crystal, case, theory, remark, result
amorphous HfO2 between TiN(001) electrodes with 5.2 more O per nm², "O vacancy (2.1 Å into the amorphous HfO2 from the electrode's outer plane; nearest its centre are O at 2.3 Å, Ti at 2.4 Å and O at 2.5 Å) in a stack", PBEsol on r2SCAN geometries, "atoms' shifts narrowly missed their lab check; one small model of the interface; the stack has a lower, rebuilt form", initial-state N 1s XPS shift produced by the defect at a single atomic site 3.0 Å from its center 0.21 eV; initial-state N 1s XPS shift produced by the defect at a single atomic site 3.1 Å from its center 0.21 eV; average initial-state O 1s BE shift due to the defect for 2 atoms 3.1 Å from its center 0.12 eV; initial-state Ti 2p XPS shift produced by the defect at a single atomic site 3.2 Å from its center 0.19 eV; initial-state Ti 2p XPS shift produced by the defect at a single atomic site 3.3 Å from its center 0.17 eV; initial-state O 1s XPS shift produced by the defect at a single atomic site 3.3 Å from its center 0.09 eV
TiN(001)/a-ZrO2/TiN(001) MIM structure with 5.2 added oxygen atoms per nm², "interstitial O (1.7 Å into the amorphous ZrO2 from the electrode's outer plane; nearest its centre are O at 0.0 Å, Ti at 1.9 Å and Zr at 2.0 Å) in a stack", PBEsol on r2SCAN geometries, atoms' shifts narrowly missed their lab check; one small model of the interface; includes a wider rearrangement of the stack; atoms move off their sites, initial-state N 1s XPS shift produced by the defect at a single atomic site 2.5 Å from its center -0.20 eV; initial-state O 1s XPS shift produced by the defect at a single atomic site 2.7 Å from its center -0.14 eV; initial-state O 1s XPS shift produced by the defect at a single atomic site 2.8 Å from its center -0.05 eV; initial-state O 1s XPS shift produced by the defect at a single atomic site 3.2 Å from its center -0.12 eV; initial-state O 1s XPS shift produced by the defect at a single atomic site 3.4 Å from its center -0.07 eV; initial-state Ti 2p XPS shift produced by the defect at a single atomic site 3.5 Å from its center -0.10 eV
Si3N4 on the polar planes of Al0.25Ga0.75N, "N dangling bond (backed by two Si) (charge 0; spin moment 1 μB; 3.3 Å into the amorphous Si3N4 from the interface at the metal face (0001) of Al0.25Ga0.75N; nearest its centre are N at 0.0 Å, Si at 1.7 Å and Si at 1.7 Å) in a stack", PBEsol on HSE06 geometries, atoms' shifts narrowly missed their lab check; one small model of the interface, "initial-state N 1s XPS shift produced by the defect at a single atomic site 0.0 Å from its center 0.35 eV; defect-induced initial-state Si 2p binding-energy shift for one atom 1.7 Å from the defect center (lower-valued of 2 site types at that distance) -0.16 eV; defect-induced Si 2p BE shift without final-state effects (one atom 1.7 Å from the defect center, higher signed value of the 2 site types there) -0.08 eV; defect-induced initial-state N 1s binding-energy shift for one atom 2.6 Å from the defect center (lower-valued of 2 site types at that distance) 0.01 eV; defect-induced initial-state N 1s binding-energy shift averaged over 2 atoms 2.6 Å from the defect center (higher-valued of 2 site types at that distance) 0.14 eV; initial-state Si 2p XPS shift produced by the defect at a single atomic site 2.8 Å from its center 0.00 eV"
coherent epitaxial film of Al0.25Ga0.75N on the (0001) surface of GaN, "interstitial H (charge +1; 5.4 Å into the GaN from the interface at the N face (000-1) of GaN; nearest its centre are H at 0.0 Å, N at 1.0 Å and Ga at 2.0 Å) in a stack", PBEsol on HSE06 geometries, atoms' shifts narrowly missed their lab check; one small model of the interface; the alloy is an ordered stand-in, initial-state N 1s XPS shift produced by the defect at a single atomic site 1.0 Å from its center 0.71 eV; initial-state Ga 2p XPS shift produced by the defect at a single atomic site 2.0 Å from its center 1.18 eV; average initial-state Ga 2p BE shift due to the defect for 3 atoms 2.4 Å from its center 0.35 eV; initial-state N 1s XPS shift produced by the defect at a single atomic site 2.6 Å from its center 0.57 eV; average initial-state N 1s BE shift due to the defect for 2 atoms 2.7 Å from its center 0.57 eV; average initial-state N 1s BE shift due to the defect for 2 atoms 3.2 Å from its center 0.32 eV
Si4O5N2/Si(001) interface, "N dangling bond (backed by two Si) with S in place of the N (charge 0; 4.8 Å into the amorphous Si4O5N2 from the interface; nearest its centre are S at 0.0 Å, Si at 2.1 Å and Si at 2.1 Å) in a stack", PBEsol on HSE06 geometries, atoms' shifts narrowly missed their lab check; one small model of the interface, "initial-state N 1s XPS shift produced by the defect at a single atomic site 3.2 Å from its center 0.16 eV; defect-induced initial-state O 1s binding-energy shift for one atom 3.2 Å from the defect center (lower-valued of 2 site types at that distance) -0.16 eV; defect-induced O 1s BE shift without final-state effects (one atom 3.2 Å from the defect center, higher signed value of the 2 site types there) 0.16 eV; initial-state Si 2p XPS shift produced by the defect at a single atomic site 3.4 Å from its center -0.04 eV; initial-state O 1s XPS shift produced by the defect at a single atomic site 3.5 Å from its center 0.02 eV; initial-state O 1s XPS shift produced by the defect at a single atomic site 3.6 Å from its center -0.01 eV"
TaN(001)/m-HfO2(001)/TaN(001) MIM structure, "O on N's site (in the electrode's outer plane; nearest its centre are O at 0.0 Å, Ta at 2.1 Å and Ta at 2.2 Å) in a stack", PBEsol on r2SCAN geometries, "atoms' shifts narrowly missed their lab check; one small model of the interface; the stack has a lower, rebuilt form", average initial-state N 1s BE shift due to the defect for 2 atoms 3.2 Å from its center 0.03 eV
model structure 2 for Si3N4 capped with SiO2, "Si dangling bond (backed by three N) (charge -1; 5.4 Å into the amorphous Si3N4 from the interface; nearest its centre are Si at 0.0 Å, N at 1.7 Å and N at 1.7 Å) in a stack", PBEsol on HSE06 geometries, atoms' shifts narrowly missed their lab check; one small model of the interface; the defect has rebonded away from its first site, initial-state N 1s XPS shift produced by the defect at a single atomic site 3.4 Å from its center -0.16 eV; initial-state N 1s XPS shift produced by the defect at a single atomic site 3.6 Å from its center -0.27 eV
nitrided SiO2 on Si(001), "regular Si-Si bond with added F (charge -1; 1.2 Å into the Si from the interface; nearest its centre are F at 0.5 Å, Si at 2.1 Å and O at 2.5 Å) in a stack", PBEsol on HSE06 geometries, atoms' shifts narrowly missed their lab check; one small model of the interface; atoms move off their sites, "initial-state N 1s XPS shift produced by the defect at a single atomic site 3.1 Å from its center -0.40 eV; defect-induced initial-state Si 2p binding-energy shift for one atom 3.2 Å from the defect center (lower-valued of 2 site types at that distance) -0.40 eV; defect-induced Si 2p BE shift without final-state effects (one atom 3.2 Å from the defect center, higher signed value of the 2 site types there) -0.23 eV; average initial-state Si 2p BE shift due to the defect for 2 atoms 3.3 Å from its center -0.36 eV; average initial-state Si 2p BE shift due to the defect for 2 atoms 3.4 Å from its center -0.20 eV; initial-state Si 2p XPS shift produced by the defect at a single atomic site 4.4 Å from its center -0.35 eV"
Si3N4 on the polar planes of GaN, "N vacancy (charge -1; 1.5 Å into the amorphous Si3N4 from the interface at the Ga face (0001) of GaN; nearest its centre are H at 1.2 Å, Si at 1.5 Å and Si at 1.8 Å) in a stack", PBEsol on HSE06 geometries, atoms' shifts narrowly missed their lab check; one small model of the interface; a bond of the stack has broken, initial-state N 1s XPS shift produced by the defect at a single atomic site 2.8 Å from its center -0.30 eV; initial-state N 1s XPS shift produced by the defect at a single atomic site 3.0 Å from its center -0.37 eV; initial-state Ga 2p XPS shift produced by the defect at a single atomic site 3.1 Å from its center -0.57 eV; initial-state N 1s XPS shift produced by the defect at a single atomic site 3.1 Å from its center -0.73 eV; initial-state N 1s XPS shift produced by the defect at a single atomic site 3.3 Å from its center -0.50 eV; initial-state Ga 2p XPS shift produced by the defect at a single atomic site 3.4 Å from its center -0.30 eV
TiN(001)/a-Al2O3/TiN(001) MIM structure with 5.2 added oxygen atoms per nm², "O on N's site (in the electrode's outer plane; nearest its centre are O at 0.0 Å, Ti at 2.1 Å and Ti at 2.2 Å) in a stack", PBEsol on r2SCAN geometries, "atoms' shifts narrowly missed their lab check; one small model of the interface; the stack has a lower, rebuilt form", average initial-state N 1s BE shift due to the defect for 4 atoms 3.0 Å from its center 0.01 eV
TiN(111)/o-Hf0.5Zr0.5O2/TiN(111) heterostructure with extra O at an areal density of 5.6 nm⁻², "Ti vacancy (in the electrode's outer plane that the polarization points towards; nearest its centre are N at 2.1 Å, N at 2.1 Å and N at 2.1 Å) in a stack", PBEsol on r2SCAN geometries, atoms' shifts narrowly missed their lab check; one small model of the interface; the oxide has a head-to-head domain wall, average initial-state N 1s BE shift due to the defect for 3 atoms 2.1 Å from its center -0.56 eV; average initial-state O 1s BE shift due to the defect for 2 atoms 2.3 Å from its center -0.53 eV; initial-state O 1s XPS shift produced by the defect at a single atomic site 2.4 Å from its center -0.59 eV; average initial-state Ti 2p BE shift due to the defect for 3 atoms 2.8 Å from its center 0.02 eV; initial-state Ti 2p XPS shift produced by the defect at a single atomic site 2.9 Å from its center 0.13 eV; mean initial-state Ti 2p core-level shift (CLS) in binding energy due to the defect for 4 atoms at 3.0 Å from its centre (lower in value of 2 inequivalent sets there) 0.09 eV
Si3N4/Si(001) interface, "N dangling bond (backed by two Si) with added F (charge 0; at the interface; nearest its centre are F at 0.7 Å, N at 0.7 Å and Si at 2.0 Å) in a stack", PBEsol on HSE06 geometries, atoms' shifts narrowly missed their lab check; one small model of the interface, initial-state N 1s XPS shift produced by the defect at a single atomic site 0.7 Å from its center 2.31 eV; initial-state Si 2p XPS shift produced by the defect at a single atomic site 2.0 Å from its center 0.17 eV; initial-state Si 2p XPS shift produced by the defect at a single atomic site 2.2 Å from its center 0.31 eV; initial-state N 1s XPS shift produced by the defect at a single atomic site 2.5 Å from its center -0.31 eV; initial-state Si 2p XPS shift produced by the defect at a single atomic site 2.8 Å from its center -0.03 eV; initial-state N 1s XPS shift produced by the defect at a single atomic site 2.8 Å from its center 0.14 eV